First-principles data

| crystal | symmetry | theory | mean distance from Ta to its 10 nearest neighbours [Å] | mean distance from Hf to its 10 nearest neighbours [Å] |
|---|---|---|---|---|
| Ta$_2$HfGe$_4$Si$_2$ | P2 | DFT (PBEsol) | 2.770 | 2.784 |